Computed values

Q: What does DFT (PBEsol) give for Ta₂NbC₃ (P6̄2m, #189) (on the lattice of Ta2NbN3)?
A: The density of states within about 0.2 eV of the Fermi level is 0.612 states/eV per atom.

Q: What does DFT (PBE) give for Y₂HfTiO₇ (Cm, #8) (at 10 GPa)?
A: The volume is 12.0 Å³ per atom.

When unstrained MgTe (β, wurtzite, P63mc) is measured, the static permittivity is 6.1.
Task: estimate the DFT (PBE) result for wurtzite MgTe (P63mc) (-3% biaxial strain in the (10-10) plane).
Answer: static permittivity 7.9

Task: estimate the DFT (PBE) result for BaMnPBi (I4/mmm) (-4.5% uniaxial strain along [001]) (remark: not the ground state).
Answer: lattice constant a 4.441 Å, lattice constant c 22.06 Å, density 6.599 g/cm³, mean distance to the nearest neighbour 2.875 Å, shortest distance from P to its first shell of neighbours 2.448 Å and longest distance from P to its first shell of neighbours 2.448 Å

Task: estimate the DFT (PBEsol) result for SrGaGeH (P3m1) (+2% biaxial strain in the (10-10) plane).
Answer: energy relative to the unstrained cell 4.703 meV/atom and mean in-plane stress, positive in tension 1.907 GPa

Q: What does SevenNet-l3i5 (machine-learned potential) give for spinel ZnGa2O4 (Fd-3m)?
A: The longitudinal speed of sound in a polycrystal is 6.682 km/s, the transverse speed of sound in a polycrystal is 3.471 km/s and the elastic Debye temperature is 523.1 K.

Task: estimate the DFT (PBE) result for germanium ditelluride (GeTe₂) (P4₂/mnm, #136).
Answer: density of states within about 0.2 eV of the Fermi level 0.919 states/eV per atom

Q: What does MACE-MPA-0 (machine-learned potential) give for ordered W₀.₁₂₅Mo₀.₈₇₅ (P2/m, #10)?
A: The volume is 15.7 Å³ per atom.

Q: What does PBE+U give for KMn₄SbO₇ (Cmc2₁, #36)?
A: The lattice constant a is 6.423 Å, the lattice constant b is 11.01 Å and the lattice constant c is 10.36 Å.

Q: What does DFT (PBE) give for B1 yttrium mononitride (-1.6% uniaxial strain along [110])?
A: The lowest optical phonon at the zone centre (negative if imaginary) is 141.7 cm⁻¹.

Q: What does PBE+D3 give for SiSb2 (Pa-3)?
A: The density of states within about 0.4 eV of the Fermi level is 0.425 states/eV per atom.

Q: What does PBE+D3(BJ) give for 1T-platinum(IV) selenide (P3̄m1, #164)?
A: The resistivity times mean free path, ρλ (along c) is 31.66 10⁻¹⁶ Ω m².